crystal, functional, remark, energy of Hf in the substitutional position above its ground-state configuration there [eV], substitutional hafnium–ruthenium vacancy pair energy relative to the most stable hafnium state there [eV]
Hf diffusion along the (10-11)[1-210] symmetric tilt grain boundary in hcp Ru, r²SCAN, this method missed its lab check, 0.00, 1.66